O vacancy near the interface of m-HfO$_{2}$(001) on a-SiO$_{2}$, 0.5 Å into the monoclinic HfO2 from interface 2, total charge +2, reaction: H in the O vacancy + H on a nearby anion → the vacancy + H2
functional: DFT-HSE06
remark: one path at one site in one model; an end point may not be fully relaxed; the path dips below its start; not checked against measurements
energy difference between final and initial states, E$_{f}$ − E$_{i}$: -0.44 eV

•Si≡C3 defect near the Al$_{2}$O$_{3}$/4H-SiC(0001) interface, 0.8 Å into the 4H-SiC from interface 1, the Si face, (0001), of 4H-SiC against Al2O3, total charge 0, reaction: Si• + HCl → Si-Cl + H
functional: RPBE
remark: one path at one site in one model; the start was held apart, and is no minimum; the path dips below its end; not checked against measurements
energy difference between final and initial states, E$_{f}$ − E$_{i}$: -0.60 eV

regular Si-O bond near the interface of SiO2 on relaxed Si0.25Ge0.75(001), 2.1 Å into the amorphous SiO2 from interface 1, total charge 0, reaction: among the atoms of Si-O + H2, a step that breaks Si-O and H-H and forms Si-H and O-H
functional: DFT-r2SCAN
remark: one path at one site in one model; not checked against measurements
energy difference between final and initial states, E$_{f}$ − E$_{i}$: 1.91 eV